Crystal & Symmetry & Case & Theory & Remark & Result \\
\hline
A-lanthana & - & substitutional gallium on the lanthanum site (Ga$_\text{La}$) & DFT (r2SCAN) & - & Bader charge of the Ga atom (defect charge +2) 1.89 e; Bader charge of the Ga atom (defect charge 0) 1.89 e; Bader charge of the Ga atom (defect charge -2) 0.70 e \\
HfO2/SiO2 on Si0.75Ge0.25(001) strained to Si & - & Si dangling bond (backed by one Ge, one O and one Si) with added S (charge +1; at the Si0.75Ge0.25/SiO2 interface at the channel's upper face; nearest its centre are S at 1.0 Å, Si at 1.0 Å and O at 2.3 Å) in a stack & PBEsol on HSE06 geometries & atoms' shifts narrowly missed their lab check; one small model of the interface; the alloy is an ordered stand-in; the defect has rebonded away from its first site & initial-state Si 2p binding-energy shift caused by the defect (one atom 1.0 Å from the defect's centre) 1.72 eV; initial-state O 1s binding-energy shift caused by the defect (one atom 2.3 Å from the defect's centre, the lower in value of 2 sorts there) 0.62 eV; initial-state O 1s binding-energy shift caused by the defect (one atom 2.3 Å from the defect's centre, the higher in value of 2 sorts there) 2.33 eV; initial-state Ge 2p binding-energy shift caused by the defect (one atom 2.6 Å from the defect's centre) 0.73 eV; initial-state Si 2p binding-energy shift caused by the defect (one atom 2.8 Å from the defect's centre) 0.42 eV; initial-state O 1s binding-energy shift caused by the defect (one atom 3.0 Å from the defect's centre) 0.51 eV \\
ZrN (zirconium nitride) & Fm$\bar{3}$m & vacancy-mediated hafnium diffusion, substitutional on the Zr site, paired with V_Zr & DFT (r2SCAN) & - & Bader charge of Hf (in the lowest state) 2.16 e; magnetic moment of Hf (in the lowest state) 0 μB; relaxation volume (in the lowest state) -4.0 Å³; shortest Hf-N distance (in the lowest state) 2.22 Å \\
regular Si-Si bond with added NH near the interface of SiO2 on relaxed Si0.25Ge0.75(001) & - & distance from interface 2 into the Si$_{0.25}$Ge$_{0.75}$: 0.7 Å & HISS & one site in one model; a lower structure may be missing; not checked against measurements & binding energy (positive if bound) relative to a free NH radical (charge 0 before and after) 4.81 eV; binding energy (positive if bound) relative to a free NH radical (Fermi level at the VBM of Si0.25Ge0.75) 4.81 eV; binding energy (positive if bound) relative to a free NH radical (Fermi level at mid-gap of Si0.25Ge0.75) 4.81 eV; binding energy (positive if bound) relative to a free NH radical (Fermi level at the CBM of Si0.25Ge0.75) 4.81 eV \\
interstitial oxygen in amorphous gallium zinc oxide (Ga:Zn = 2:1) & - & at a site where it rests at charge 0 as a peroxide ion, with O bonded to Ga at 1.89 Å, Ga at 2.00 Å, Zn at 2.45 Å, and O bonded to Zn at 1.97 Å, Ga at 2.07 Å & HISS & a learned potential made the glass; not checked against measurements, and a related check on crystals missed; a single hole may be bound too weakly; one site in one model & effective correlation energy U -1.11 eV \\
reaction Cu(hfac)(cod)(g) + 1/2 [AlI3]2(g) + 10 H2(g) → CuAl(s) + cod(g) + CH3CCH(g) + C2H4(g) + 2 H2O(g) + 6 HF(g) + 3 HI(g) & - & cod: 1,5-cyclooctadiene, hfac: hexafluoroacetylacetonate & ωB97M(2) with measured sublimation enthalpies and rev-vdW-DF2's formation energy of the solid & the same calculation in ωB97M-V missed its lab check & reaction enthalpy at 298 K 0.63 eV \\
F-terminated amorphous Al$_2$O$_3$ (7.2 F nm⁻²) & - & C atom (bonded to H, 2 C and Pt, and to Al of the surface) of intact adsorbed Pt(MeCp)Me3, θ = 0.90 nm⁻² & r2SCAN on r2SCAN+rVV10 geometries & one small patch, and a learned potential made the glass; the surface is metastable, as it has a lower form & Bader charge of C (ground state) -0.42 e; Bader charge of C (with the core hole, counting its charge) -1.33 e; adsorbate's gain of Bader electrons with the core hole (which overstates the charge transfer) 0.09 \\
WSe$_2$ (2H polytype, P63/mmc) containing 5.0×10²⁰ Br atoms per cm³ on 1.56% of its Se lattice sites & - & layered bulk, neutral dopants in a periodic supercell, undoped r2SCAN+rVV10 lattice parameters, without SOC & r2SCAN on r2SCAN+rVV10 geometries & not checked against measurements & shift on doping of the lowest level into which the conduction band edge splits -0.088 eV; spectral weight of the lowest level into which the conduction band edge splits 62 %; shift on doping of the second-lowest level into which the conduction band edge splits -0.027 eV; spectral weight of the second-lowest level into which the conduction band edge splits 30 % \\
the gas-phase protolysis SiH(CH3)3 + PH3 → CH3SiH(CH3)PH2 + CH4 & - & - & transition-state theory with Eckart tunneling on PBE0-D3(BJ)//ωB97X-D3(BJ) & the same calculation in ωB97M-V missed its lab check on rates & log10 of the rate constant in cm³ molecule⁻¹ s⁻¹ (100 °C, high-pressure limit) -48.8; log10 of the rate constant in cm³ molecule⁻¹ s⁻¹ (200 °C, high-pressure limit) -41.3; log10 of the rate constant in cm³ molecule⁻¹ s⁻¹ (300 °C, high-pressure limit) -36.4; log10 of the rate constant in cm³ molecule⁻¹ s⁻¹ (400 °C, high-pressure limit) -32.9 \\
TaI$_5$* dissociation into TaI$_4$* and I* on Al-terminated Al$_3$Ta(110) with 17.2 preadsorbed H atoms per nm² & - & slab area 1.4 × 10⁻¹⁴ cm² per cell & harmonic transition-state theory on r2SCAN+rVV10//rev-vdW-DF2 & the same calculation in rev-vdW-DF2 missed its lab check on clean surfaces' barriers; the surface itself rearranges; the search may have missed a lower arrangement of the layer; may include a further rebuilding of the surface; any barrier to entering the layer is left out; may be too fast, as any rise to the separated fragments isn't counted & log10 of the reaction probability per collision from the gas (300 °C, if the layer doesn't block it) 0.0 \\
amorphous Ga-Zn oxide (Ga:Zn = 5:1) & - & O atom (of a hydroxyl; neighbours Ga at 1.89 Å (which has 5 O), Ga at 1.89 Å (4 O); H at 1.001 Å; 1.0 Å from the defect) at interstitial H (charge -1; as a hydroxyl; nearest metals Ga at 2.4 Å, Ga at 2.5 Å, Ga at 2.5 Å, Ga at 2.6 Å and Zn at 2.6 Å) & LAK on r2SCAN geometries & such values missed their lab check; a learned potential made the glass; metals trap two of the electrons; includes a lasting rearrangement of the glass & quadrupole coupling C_Q of ¹⁷O 6.92 MHz; field-gradient asymmetry η 0.35 \\
bulk ScF3 & Pm-3m & etch reaction ScF3(s) + 3 CH3SH(g) → Sc(SCH3)3(g) + 3 HF(g) & ωB97M-V//r2SCAN+rVV10 & only r2SCAN+rVV10 has a lab check's verdict & overall reaction energy per atom removed 6.73 eV \\
zincblende zinc sulphide & - & sulfur on the zinc site (S$_\text{Zn}$), total spin moment of 1 μB in the +1 charge state and 0 μB in the 0 charge state & HISS & the carrier changes its orbital on the way; such barriers missed their lab check, and real ones can be far lower & Marcus capture barrier (hole capture at charge 0) 0.03 eV \\
clean MgO(100) & - & F atom (bonded to Cl, and to Mg of the surface; one of 2 alike) of intact adsorbed ClF3, θ = 0.71 nm⁻² & r2SCAN+rVV10 & at best metastable, as a reacted form is lower & bond length F-Cl 1.86 Å; bond length F-Mg (to the surface) 2.05 Å; height above the adsorbate-free surface's top heavy atom 2.1 Å \\
MgZnO2 (Pmc21) with Si on 3.12% of the Zn sites (6.6×10²⁰ cm⁻³) & - & ordered alloy, periodic array of neutral dopants, at the undoped r2SCAN lattice, no spin-orbit coupling & LAK on r2SCAN geometries & the same calculation in HSE06 missed its lab check & Fermi level above the valence band edge 3.848 eV; rise of the absorption edge 1.003 eV; optical effective mass of the electrons 0.507 m_e; unscreened plasma energy 1.90 eV \\
Si-Si bond of SiH$_2$-Si on an edge of an H-terminated ten-atom silicon cluster (a (100) surface model), oxidized by H$_2$O$_2$ in the presence of HCl in water & - & +3 explicit H2O, [preassociated etchant] = 1 M, one-step oxidation & ωB97M-V/SMD//B3LYP-D4 & this method missed its lab check; the change with temperature is unreliable & Gibbs energy barrier at 80 °C (largest rise from the reactants or any minimum reached first) 141.1 kJ/mol; log10 of the Eyring rate per bond in s⁻¹ (80 °C, 1 mol/L of preassociated etchant) -8.0 \\